Calculated properties

HISS gives substitutional Li on the Zn site (Li_Zn) in a sheet of ZnMoO4 (site fraction 1/6) (remark: doubtful) a total spin moment per cell of 1 μ_B.
PBEsol predicts that substitutional C on the P site (C_P) in Ga3Al3N4P2 (P-4m2) (site fraction 1/8) (remark: doubtful) has a total spin moment per cell of 0.282 μ_B and a largest single-site spin moment (m_max) of 0.048 μ_B.